DFT results

tetragonal Pt₂SiS₄ [P4/nmm] by r2SCAN+rVV10 -> ρ 5.82 g/cm³, energy relative to competing phases 178 meV per atom, cohesive energy 4.64 eV per atom
hexagonal tin selenide SnSe [P6₃mc] by DFT (r2SCAN) -> ρ 5.13 g/cm³, cohesive energy 3.27 eV per atom; vs lab value: SnSe (Pnma): density 6.18 g/cm³ (theoretical (fully dense) density), cohesive energy 619 kJ/mol, or 3.21 eV per atom (heats of formation)